Q: What does MACE-MPA-0 (machine-learned potential) give for Ti2GeO6 in C222?
A: The softest optical mode frequency at q = 0 (negative if unstable) is -50.56 cm-1.

Q: What does PBE give for K2OsCl5Br in I4mm?
A: The V/N is 28.4 Å3/atom.